Simulation summary

An N atom (in C12H29N3Ta; bonded to 2 C and Ta, and to Hf of the surface) of the adsorbed product of the step O-H* + Ta(NtBu)(NEt2)3 → O-Ta(NtBu)(NEt2)2* + HNEt2 on hydroxylated monoclinic HfO2(-111), with 2.3 terminal OH and 2.3 bridging OH per nm² (coverage 0.76 per nm²) was studied in HSE06 ΔSCF on r2SCAN+rVV10 geometries (remark: not checked against measurements; the product may have lower forms), where its core-level N 1s binding-energy shift relative to N bonded to 2 C and Ta in gaseous Ta(NtBu)(NEt2)3 equals 0.21 eV.